Calculated properties

## amorphous InGaZnO4, Ga atom (with a share of the trapped electrons; neighbours O at 1.87, 1.88 and 1.93 Å; nearest metal In at 2.95 Å; 3.69 Å from the defect) at interstitial H (charge -1; as a hydroxyl; nearest metals Ga at 2.2 Å, Ga at 2.5 Å, Ga at 2.7 Å, Zn at 2.8 Å and In at 3.0 Å)
r2SCAN ΔSCF results
remark: not checked against measurements; a learned potential made the glass; metals trap two of the electrons, and in HSE06 such forms are almost never as stable as charge +1; includes a lasting rearrangement of the glass; without the cell's charged background, about 0.2 eV higher per unit of positive charge
core-level Ga 2p binding-energy shift (relative to its element's mean in the defect-free film): -0.54 eV